Computed values

Within BEEF-vdW, CuCo<sub>2</sub>Ti<sub>3</sub> (10-10) (P-3m1, trigonal) (10.9 Å film) is found to have a theoretical band gap of 0.00 eV.